Crystal, System, Theory, Remark, E_vac − E_VBM [eV]
WS2, "sheet, two layers, turned 180°, S over W", r2SCAN, -, 5.45
MoSSe, "isolated sheet, 2L, parallel, top-layer S over bottom-layer Se", HSEsol, doubtful, 5.11
Cd2AsI, "isolated sheet, bilayer, 180° twist, I above a hollow site", HSE06@PBE, doubtful, 4.62
GaSe (gallium(II) selenide), "isolated sheet, double layer, interlayer rotation 180°, Se–Se eclipsed across the interface", r²SCAN+D3(BJ), -, 5.87